Calculated properties

At the r2SCAN+rVV10 level, a single Mn atom adsorbed on the Mo(110) surface at a biaxial tensile strain of 3% shows a distance to the nearest Mo atom (at its lowest site) of 2.60 Å, a height above the clean surface's outermost atom (at its lowest site) of 2.01 Å, a Bader charge (at its lowest site) of 0.20 e and a magnitude of its Hirshfeld spin moment (at its lowest site) of 4.40 μB.